- a-InGaZnO4 at a low density of 4.75 g/cm³, O atom (bonded to 1 In and 2 Zn; 2.60 Å from the defect) at interstitial H (charge -1; as a hydroxyl; nearest metals Zn at 2.4 Å, Zn at 2.4 Å, Zn at 2.5 Å, Zn at 2.5 Å and Ga at 2.6 Å): LAK on r2SCAN geometries (remark: such values missed their lab check; a learned potential made the glass; it may ionize in a larger cell; metals trap two of the electrons, and in HSE06 such forms are almost never as stable as charge +1) ¹⁷O quadrupole coupling constant (C_Q) 3.44 MHz